DFT results

DFT-PBE run on Zn₂SSe (101̄0) [P6₃mc, #186], 10.3 Å film finished: calculated band gap = 1.57 eV
DFT (r2SCAN) run on corundum-type indium oxide (0001) [R3̄c, #167], 9.7 Å film finished: electron affinity χ = 4.63 eV; vs measured: In2O3 (Ia-3): electron affinity 4.5 eV